Formula, Space group, Case, Method, Remark, Result, experiment
YI3, -, nanosheet, LDA, -, electron affinity 3.91 eV, -
ZnMn, "Pm-3m, cubic", -, PBE, -, net magnetic moment μ 1.42 μB per atom, -
HgAl2Te4, I-4, at 4 GPa, PBEsol, -, hole effective mass (harmonic mean over directions) 0.217 m0, -
ordered Hf0.5Zr0.5B, "P4/mmm, tetragonal", -, SevenNet-0 (machine-learned potential), -, atomic volume 14.5 Å³ per atom, -
CdSnO2, "P4mm, tetragonal", -, rVV10, -, computed lowest direct band-gap energy E_dir 1.192 eV, -
Sc3SbSe3Te3, "Pm, monoclinic", -, r2SCAN+rVV10, without LO-TO splitting, ω_max(Γ) 269 cm^-1, -
zinc-blende GaP, F-43m, -, PET-OMat-S+D3(BJ) (machine-learned potential), -, isotropic shear modulus μ (Hill approximation) 51.21 GPa; E_VRH 127.2 GPa; elastic stiffness coefficient c11 129.0 GPa; elastic stiffness coefficient c12 58.59 GPa; elastic stiffness coefficient c44 65.81 GPa; Voigt-Reuss-Hill Poisson ratio ν_VRH 0.242, "shear modulus = 56.5 GPa, Young's modulus = 139 GPa (polycrystal, 298 K), C11 = 141.2 GPa (cubic ZnS structure), C12 = 62.4 GPa, C44 = 70.47 GPa (single crystal, 300 K), Poisson's ratio = 0.31 (single crystal)"
WMoSeTe3, P3m1, -, rSCAN, doubtful: it includes the strain energy of another functional's geometry, enthalpy of formation -0.28 eV per atom, -
AgCuAl2, Pmm2, +4.5% uniaxial strain along [001], PBE, -, electronic density of states near the Fermi level (within about 0.2 eV) 0.277 states/eV per atom; Fermi-surface average of v_F 8.504 10⁵ m/s; strain-induced change in total energy 6.934 meV atom⁻¹; tension-positive uniaxial stress 2.760 GPa, -
ordered SnS1.5Se0.5, "Cm, monoclinic", pressure: 6 GPa, r2SCAN+D3(BJ), doubtful, effective mass of electrons 0.28 m0, -
TiNbAl2, Cmmm, -, PBE, -, electronic density of states near the Fermi level (within about 0.2 eV) 0.623 states/eV per atom; Fermi-surface average of v_F 4.277 10⁵ m/s, -
NiTiSi4, "R-3m, rhombohedral", -, PBE, -, electronic density of states near the Fermi level (within about 0.2 eV) 0.361 states/eV per atom, -